Task: estimate the r2SCAN ΔSCF on r2SCAN+rVV10 geometries result for a C atom (in a molecule with no bond to the surface; bonded to 2 H, N and C) of intact adsorbed BuNH2 on amorphous SiO2 with a surface OH density of 4.1 nm⁻² (at a coverage of 0.69/nm²) (remark: not checked against measurements; one small patch, and a learned potential made the glass; the surface is metastable, as it has a lower form).
Answer: core-level C 1s binding-energy shift (relative to C bonded to 2 H, N and C in gaseous BuNH2) 0.10 eV, initial-state part of the C 1s shift (relative to C bonded to 2 H, N and C in gaseous BuNH2) 0.79 eV and final-state (screening) part of the C 1s shift (relative to C bonded to 2 H, N and C in gaseous BuNH2) -0.69 eV